First-principles data

Calculations on MgCdZnHgTe<sub>4</sub> in #39 with r2SCANh (remark: doubtful: it includes the strain energy of another functional's geometry) yield a ΔE<sub>mix</sub> vs. Pmm2 MgCdHg<sub>2</sub>Te<sub>4</sub> and Pmm2 MgCdZn<sub>2</sub>Te<sub>4</sub> of -2.226 meV/atom.